monoclinic SrGe(PO$_{4}$)$_{2}$ (C2/m)
functional: r²SCAN+rVV10
crystal elongation from the Wulff construction: 1.06
equilibrium morphology flatness: 1.398
Wulff area ratio A$_{hkl}$/A$_{total}$ for the dominant form: 57 %
weighted surface energy γ̄ (Wulff shape): 0.92 J m⁻²
ΔE$_{f}$ (5 nm particle): -2.504 eV/atom
Wulff shape sphericity Ψ: 0.84

monoclinic K$_{3}$Eu(PO$_{4}$)$_{2}$ (P2$_{1}$/m)
functional: DFT-r2SCAN
crystal elongation from the Wulff construction: 1.09
equilibrium morphology flatness: 1.55
Wulff area ratio A$_{hkl}$/A$_{total}$ for the dominant form: 39 %
weighted surface energy γ̄ (Wulff shape): 0.52 J m⁻²
ΔE$_{f}$ (5 nm particle): -2.633 eV/atom
Wulff shape sphericity Ψ: 0.85

Pb2UTeO8 (P21/c)
functional: r²SCAN+rVV10
crystal elongation from the Wulff construction: 1.06
equilibrium morphology flatness: 1.59
Wulff area ratio A$_{hkl}$/A$_{total}$ for the dominant form: 36 %
weighted surface energy γ̄ (Wulff shape): 0.75 J m⁻²
ΔE$_{f}$ (5 nm particle): -1.914 eV/atom
Wulff shape sphericity Ψ: 0.84

tetragonal Cd$_{2}$SiCAs$_{4}$ (I$\bar{4}$)
functional: r²SCAN+rVV10
crystal elongation from the Wulff construction: 1
equilibrium morphology flatness: 1.069
Wulff area ratio A$_{hkl}$/A$_{total}$ for the dominant form: 39 %
weighted surface energy γ̄ (Wulff shape): 0.73 J m⁻²
ΔE$_{f}$ (5 nm particle): 0.307 eV/atom
Wulff shape sphericity Ψ: 0.94

monoclinic BaWO$_{4}$ (P2$_{1}$/c)
functional: r²SCAN+rVV10
crystal elongation from the Wulff construction: 1.09
equilibrium morphology flatness: 1.21
Wulff area ratio A$_{hkl}$/A$_{total}$ for the dominant form: 24 %
weighted surface energy γ̄ (Wulff shape): 0.74 J m⁻²
ΔE$_{f}$ (5 nm particle): -2.800 eV/atom
Wulff shape sphericity Ψ: 0.912

Zr6CuBi2 (P-62m)
functional: DFT-r2SCAN
crystal elongation from the Wulff construction: 1.12
equilibrium morphology flatness: 1
Wulff area ratio A$_{hkl}$/A$_{total}$ for the dominant form: 37 %
weighted surface energy γ̄ (Wulff shape): 1.50 J m⁻²
ΔE$_{f}$ (5 nm particle): -0.109 eV/atom
Wulff shape sphericity Ψ: 0.96

Fe2MoO4 (Imma)
functional: DFT-r2SCAN
crystal elongation from the Wulff construction: 1.03
equilibrium morphology flatness: 1.3
Wulff area ratio A$_{hkl}$/A$_{total}$ for the dominant form: 42 %
weighted surface energy γ̄ (Wulff shape): 0.942 J m⁻²
ΔE$_{f}$ (5 nm particle): -1.517 eV/atom
Wulff shape sphericity Ψ: 0.91

tetragonal Y$_{4}$ZrN$_{5}$ (I4/m)
functional: DFT-r2SCAN
crystal elongation from the Wulff construction: 1
equilibrium morphology flatness: 1.035
weighted surface energy γ̄ (Wulff shape): 1.21 J m⁻²
ΔE$_{f}$ (5 nm particle): -1.809 eV/atom
Wulff shape sphericity Ψ: 0.81

tetragonal BiSc$_{4}$Te$_{3}$ (I4/mmm)
functional: DFT-r2SCAN
crystal elongation from the Wulff construction: 1
equilibrium morphology flatness: 1.17
Wulff area ratio A$_{hkl}$/A$_{total}$ for the dominant form: 63 %
weighted surface energy γ̄ (Wulff shape): 0.402 J m⁻²
ΔE$_{f}$ (5 nm particle): -1.071 eV/atom
Wulff shape sphericity Ψ: 0.80

alpha-La
functional: r²SCAN+rVV10
crystal elongation from the Wulff construction: 1.01
equilibrium morphology flatness: 1
Wulff area ratio A$_{hkl}$/A$_{total}$ for the dominant form: 41 %
weighted surface energy γ̄ (Wulff shape): 0.913 J m⁻²
ΔE$_{f}$ (5 nm particle): 0.256 eV/atom
Wulff shape sphericity Ψ: 0.96

Ta5Sb4 (I4/m)
functional: DFT-r2SCAN
crystal elongation from the Wulff construction: 1.89
equilibrium morphology flatness: 1
Wulff area ratio A$_{hkl}$/A$_{total}$ for the dominant form: 68 %
weighted surface energy γ̄ (Wulff shape): 0.97 J m⁻²
ΔE$_{f}$ (5 nm particle): -0.026 eV/atom
Wulff shape sphericity Ψ: 0.84

orthorhombic Sr$_{2}$YO$_{3}$ (Immm)
functional: DFT-r2SCAN
remark: with most of the surface rearranged
crystal elongation from the Wulff construction: 1.02
equilibrium morphology flatness: 1.06
Wulff area ratio A$_{hkl}$/A$_{total}$ for the dominant form: 30 %
weighted surface energy γ̄ (Wulff shape): 0.437 J m⁻²
ΔE$_{f}$ (5 nm particle): -2.907 eV/atom
Wulff shape sphericity Ψ: 0.95

TiTa8W2 (C2/m)
functional: DFT-r2SCAN
crystal elongation from the Wulff construction: 1.06
equilibrium morphology flatness: 1.014
weighted surface energy γ̄ (Wulff shape): 2.74 J m⁻²
ΔE$_{f}$ (5 nm particle): 0.352 eV/atom
Wulff shape sphericity Ψ: 0.95

cubic perovskite SrFeO$_{3}$
functional: r²SCAN+rVV10
crystal elongation from the Wulff construction: 1
equilibrium morphology flatness: 1
weighted surface energy γ̄ (Wulff shape): 1.305 J m⁻²
ΔE$_{f}$ (5 nm particle): -2.241 eV/atom
Wulff shape sphericity Ψ: 0.96

CuAl2-type Fe$_{2}$B
functional: DFT-r2SCAN
crystal elongation from the Wulff construction: 1
equilibrium morphology flatness: 1.07
weighted surface energy γ̄ (Wulff shape): 2.654 J m⁻²
ΔE$_{f}$ (5 nm particle): -0.054 eV/atom
Wulff shape sphericity Ψ: 0.96

Sc8SnSb5 (I-4)
functional: r²SCAN+rVV10
crystal elongation from the Wulff construction: 1.02
equilibrium morphology flatness: 1
weighted surface energy γ̄ (Wulff shape): 1.165 J m⁻²
ΔE$_{f}$ (5 nm particle): -0.782 eV/atom
Wulff shape sphericity Ψ: 0.97